First-principles data

Crystal; Space group; System; Theory; Formation energy [eV/atom]
Ba₂TaSnO₆; P4/mmm, no. 123; superlattice with a 1 + 1 repeat; DFT-PBEsol; -2.65